| Formula | Space group | Method | Total magnetic moment per atom [μB/atom] |
|---|---|---|---|
| Rb2Pu2O5 | P4/mmm | r²SCAN+U | 0.00 |
| Fe(CO3)(SO4) | P-1 | r²SCAN+U+rVV10 | 0.00 |
| ZnNpF6·3H2O | C2/c | r²SCAN+U | 0.00 |
| Co2O3F | Cmcm | r²SCAN+U | 0.00 |
| CaCe2PuN4 | Imma | r2SCAN meta-GGA | 0.74 |
| Hf5Co2In4 | Pbam | r2SCAN meta-GGA | 0.00 |
| Zr2CoRu | Fm-3m | r2SCAN meta-GGA | 0.27 |
| Na2Cr(CO3)(SO4) | P21/m | r²SCAN+U | 0.00 |